Simulation summary

When Li5SbO5 [No. 12] is calculated with G0W0 with spin-orbit coupling, the calculated band gap is 5.72 eV.
When Ca3Al2TiSn2O12 [No. 142] is calculated with r²SCAN, the magnetic moment is 0.00 μB/atom.
We ran r²SCAN on Mg6SeS5 [No. 12] and found that its shear modulus is 55 GPa and its Young's modulus is 134 GPa.
We ran r²SCAN+rVV10 on InGa2P3 [No. 36] and found that its volume is 21.7 Å³/atom.
When LiZr2RhIrCuSn2 [No. 160] (temperature: 600, carriers: holes, doping: 19) is calculated with r²SCAN, the ratio of the best axis's peak power factor with holes at 600 K by AMSET to the worst axis's at that doping is 1.0, the peak figure of merit with holes at 600 K for an assumed lattice is 2.25, the holes' deformation potential is 1.5 eV and the electronic permittivity, as AMSET was given it is 21.4.
When Cs2NpO4 [I4/mmm] is calculated with r²SCAN+U, the volume is 20.5 Å³/atom.
We ran perturbation theory (r²SCAN) on Ag3Sn5P6 [No. 217] (temperature: 600, bands: hse06, carriers: holes, doping: 19) and found that its electronic permittivity, as AMSET was given it is 15.8.
When Zn3Sn2P4Te(010) surface [No. 36] is calculated with r²SCAN+rVV10, the surface energy is 0.51 J/m2.
When AlTe [No. 194] (temperature: 300, grain: 50) is calculated with Boltzmann equation in PET-MAD, on a structure that the potential relaxed and DFT didn't, the mean lattice thermal conductivity in grains of 50 nm at 300 K by the Boltzmann equation in a learned potential is 5.48 W/(m K).
We ran r²SCAN on marcasite-type FeSe2 and found that its magnetic moment is 0.00 μB/atom.
When LiCaCuSiS4 [P21/c] is calculated with DD-RSH-CAM with spin-orbit coupling, the calculated band gap is 4.49 eV.
When TlAgBi2SnSe2S3 [No. 160] is calculated with r²SCAN+rVV10, the volume is 25.4 Å³/atom.
We ran r²SCAN on TiTa2O4N2 [No. 136] and found that its calculated band gap is 1.97 eV.
When wurtzite BeTe is calculated with HSEsol, of the electrons alone, at long wavelengths, the birefringence is 0.034 and the refractive index is 2.612. As measured, BeTe (F-43m) has a refractive index of 2.65 (at 589 nm).
We ran the Boltzmann equation for a metal (r²SCAN, scaled by Ziman's formula, with PBEsol's spin-orbit correction) on RhPd2Sn4 [R-3m] (spin-orbit: if heavy) and found that its phonon-limited resistivity at 77 K by Ziman's formula in r2SCAN, with any correction for spin-orbit coupling is 2.41 μΩ cm.
When Ba3Y2Cu2PtO10 [No. 12] is calculated with Boltzmann equation in r²SCAN+U, the share of the lattice thermal conductivity that is tunnelling between modes at 300 K by the Boltzmann equation in r2SCAN+U is 10.18 % and the mean width of the phonons, as a share of their frequency, at 300 K by the Boltzmann equation in r2SCAN+U is 2.08 %.
When the (100) surface plane of K2Hf3O6(O2) [No. 11] is calculated with r²SCAN, the surface energy is 0.24 J/m2.
We ran r²SCAN+rVV10 on GaSiPSe(11-20) surface [No. 160] and found that its surface energy is 1.14 J/m2.
When ordered W0.5Mo0.5S2 [No. 187] (carriers: holes) is calculated with PBEsol, with the gap widened to HSE06's, the electronic permittivity with the gap widened to HSE06's is 11.1 and the static permittivity with the gap widened to HSE06's is 11.2.
We ran HSE06 on Cd3SiAs6 [No. 34] and found that its calculated least direct gap is 1.25 eV.
We ran r²SCAN on Y2MgAg6 [No. 139] and found that its magnetic moment is 0.00 μB/atom.
When Li2BeSe2 [No. 72] is calculated with r²SCAN+rVV10, the bulk modulus is 40 GPa.
We ran r²SCAN, at 300 K with vibrations on Pd16Se7 [I-43m] and found that its volume at 300 K with vibrations by r2SCAN is 17.43 Å³ per atom.
We ran rev-vdW-DF2 on ScBeCF [No. 166] and found that its density is 3.36 g/cm³ and its energy above competing phases is -16 meV/atom.
We ran r²SCAN0 on LaAlF6 [No. 166] and found that its formation energy is -4.29 eV/atom.
We ran r²SCAN+rVV10 on CsGaSO3Cl3F [No. 1] and found that its calculated band gap is 5.28 eV.
When Y14N9S5 [No. 166] is calculated with r²SCAN, the bulk modulus is 135 GPa.
We ran r²SCAN on TlCu3S2 [No. 12] and found that its magnetic moment is 0.00 μB/atom.
We ran r²SCAN+rVV10 on MgTiCl6 [No. 162] and found that its magnetic moment is 0.00 μB/atom.
We ran r²SCAN on Mg6GeSb [No. 129] and found that its formation energy is -0.24 eV/atom.
We ran Boltzmann equation in r²SCAN on KCaSiS3 [No. 12] (temperature: 300) and found that its mean lattice thermal conductivity in r2SCAN at 300 K is 2.07 W/(m K), its lattice thermal conductivity in its worst direction at 300 K by the Boltzmann equation in r2SCAN is 1.42 W/(m K), its ratio of the best direction's lattice thermal conductivity to the worst's at 300 K by the Boltzmann equation in r2SCAN is 1.76, its mean width of the phonons, as a share of their frequency, at 300 K by the Boltzmann equation in r2SCAN is 1.99 % and its share of the lattice thermal conductivity that is tunnelling between modes at 300 K by the Boltzmann equation in r2SCAN is 10.60 %.
We ran HSE06 on CsBaP [Pnma] and found that its calculated band gap is 1.97 eV.